{"compound": "amorphous Si3N4 with 4.3 NH2 and 4.3 NH per nm²", "system": "reaction N-H* + Hf(OtBu)4 → N-Hf(OtBu)3* + tBuOH (Hf(OtBu)4 = tetrakis(tert-butoxo)hafnium) at a full inhibitor layer of acetylacetone (enol) (bound by Hacac + NH2* → C5H7O2* + NH3; 3.4 per nm²), less one molecule per cell,, 1.16 nm² cell", "method": "ωB97M-V//r2SCAN+rVV10", "remark": "not checked against measurements; a higher saddle may lie on the way; its edge-sharing tetrahedra may be unusually reactive; one patch of a glass that a learned potential made; the slab has a lower form", "transition-state energy relative to the separated reactants [eV]": 2.29, "shift of the transition-state energy by the inhibitor, inhibited less uninhibited surface, each at its best site [eV]": 3.37}
{"compound": "non-crystalline Al₂O₃ with 7.2 surface OH groups per square nanometer", "system": "reaction O-H* + MoO2Cl2 → O-MoO2Cl* + HCl at a full inhibitor layer of aniline (bound by aniline + OH* → C6H6N* + H2O; 4.5 per nm²), less one molecule per cell,, supercell area of 1.11 nm²", "method": "optB88-vdW//r2SCAN+rVV10", "remark": "not checked against measurements; from a constrained structure, not a true saddle; one patch of a glass that a learned potential made; the slab has a lower form", "transition-state energy relative to the separated reactants [eV]": -0.06, "activation barrier relative to the adsorbed state [eV]": 0.62}
{"compound": "non-crystalline HfO₂ with 6.7 surface OH groups per square nanometer", "system": "reaction O-H* + Ru(tmm)(CO)3 → O-Ru(CO)3(tmm·H)* (Ru(tmm)(CO)3 = tricarbonyl(trimethylenemethane)ruthenium) at a full inhibitor layer of butanethiol (bound by BuSH + OH* → C4H9S* + H2O; 3.3 per nm²), supercell area of 1.19 nm²", "method": "ωB97M-V//r2SCAN+rVV10", "remark": "not checked against measurements; from a constrained structure, not a true saddle; one patch of a glass that a learned potential made; the true top may be higher", "transition-state energy relative to the separated reactants [eV]": 1.93, "activation barrier relative to the adsorbed state [eV]": 2.72, "shift of the transition-state energy by the inhibitor, inhibited less uninhibited surface, each at its best site [eV]": 1.38}
{"compound": "methylated a-SiO₂ representing SiOCH, with surface densities of 2.8 nm⁻² for Si-CH₃ and 1.4 nm⁻² for OH", "system": "reaction [C4H10O3Si]H* + RuO4 → [C4H10O3Si]ORuO2(OH)* at a full inhibitor layer of butyltrihydroxysilane (bound by Si(nBu)(OH)3 → SiC4H11O3* + H*; 2.8 per nm²), supercell area of 1.45 nm²", "method": "optB88-vdW//r2SCAN+rVV10", "remark": "not checked against measurements; an unconfirmed saddle; one patch of a glass that a learned potential made; the slab may have a lower form", "transition-state energy relative to the separated reactants [eV]": 0.44, "activation barrier relative to the adsorbed state [eV]": 1.04}
{"compound": "clean W(110)", "system": "reaction TaCl5 → TaCl4* + Cl* at a full inhibitor layer of (dimethylamino)trimethylsilane (bound by SiMe3(NMe2) → SiC5H14N* + ½ H2; 2.0 per nm²), supercell area of 1.48 nm²", "method": "r2SCAN+rVV10", "remark": "not checked against measurements; the inhibitors move aside, over an unknown barrier; the top may be a constrained point on the way into the layer", "transition-state energy relative to the separated reactants [eV]": -0.70}
{"compound": "organosilicate glass (SiCOH) with two methyl groups to three Si (modelled as Si27C18O45H54)", "system": "reaction Si-O + HCl → Si-Cl + H-O of one molecule with one Si-O bond, at one 1.63 Å bond picked for a low transition state, with the attacked Si bonded to 3 O and 1 C, and the leaving O to 2 Si at an angle of 140° to the bond", "method": "r2SCAN+rVV10", "remark": "barely checked against measurements; the glass is a bond-switching model; probably about 0.2 eV too low, to judge by coupled cluster on molecules", "TS energy (relative to the isolated molecule and bare glass) [eV]": 0.80, "energy barrier relative to the most stable pre-reaction complex at the bond [eV]": 1.19}
{"compound": "clean Cu(111)", "system": "reaction C5H4N* + H2 → pyridine + H* at a full inhibitor layer of pyridine (bound by pyridine → C5H4N* + ½ H2; 4.7 per nm²), supercell area of 1.48 nm²", "method": "optB88-vdW//r2SCAN+rVV10", "remark": "r2SCAN+rVV10 missed its lab check on layers' densities and losses", "transition-state energy relative to the separated reactants [eV]": 0.93, "maximum barrier from a local minimum on the reaction path [eV]": 0.80, "final-state energy with products adsorbed, relative to reactants at infinite separation [eV]": -0.70, "net reaction energy with reactants and products at infinite separation [eV]": 0.01, "desorption energy E_des of the gas-phase product [eV]": 0.71}
{"compound": "clean Ru(0001)", "system": "reaction Hf(NMe2)4 → Hf(NMe2)3* + NMe2* (Hf(NMe2)4 = tetrakis(dimethylamido)hafnium) at a full inhibitor layer of ethanol (bound by EtOH → C2H5O* + ½ H2; 5.7 per nm²), less one molecule per cell,, supercell area of 1.57 nm²", "method": "optB88-vdW//r2SCAN+rVV10", "remark": "not checked against measurements; an unconfirmed saddle; the inhibitors move aside, over an unknown barrier", "transition-state energy relative to the separated reactants [eV]": 0.61, "activation barrier relative to the adsorbed state [eV]": 1.27, "shift of the transition-state energy by the inhibitor, inhibited less uninhibited surface, each at its best site [eV]": 3.17}
{"compound": "clean Mo(110)", "system": "reaction MoO2Cl2 → MoO2Cl* + Cl* at a full inhibitor layer of methanesulfonic acid (bound by MeSO3H → CH3SO3* + ½ H2; 5.9 per nm²), less one molecule per cell,, supercell area of 1.54 nm²", "method": "r2SCAN+rVV10", "remark": "not checked against measurements; its electronic state is in doubt; the inhibitors move aside, over an unknown barrier; the reference layer relaxed to a lower form", "transition-state energy relative to the separated reactants [eV]": -0.79, "activation barrier relative to the adsorbed state [eV]": 0.55}
{"compound": "m-ZrO₂(1̄11) hydroxylated with 4.5 bridging OH nm⁻²", "system": "reaction MoCl5 → MoCl4* + Cl* at a full inhibitor layer of (dimethylamino)trimethylsilane (bound by SiMe3(NMe2) + H* → SiC3H9* + C2H7N; 3.0 per nm²), less one molecule per cell,, supercell area of 1.33 nm²", "method": "optB88-vdW//r2SCAN+rVV10", "remark": "not checked against measurements", "transition-state energy relative to the separated reactants [eV]": -1.48, "activation barrier relative to the adsorbed state [eV]": 0.50, "shift of the transition-state energy by the inhibitor, inhibited less uninhibited surface, each at its best site [eV]": 1.25}